Calculated properties

- vacancy-ordered double perovskite Rb2SeBr6 [No. 225]: HSE06@PBE calculated lowest direct band-gap energy E_dir 2.791 eV